Calculated properties

1. BaSrTi2O6 (space group Imm2), -1.2% uniaxial strain along [100]: DFT-PBEsol energy relative to the unstrained cell 1.482 meV/atom, uniaxial stress, positive in tension -3.103 GPa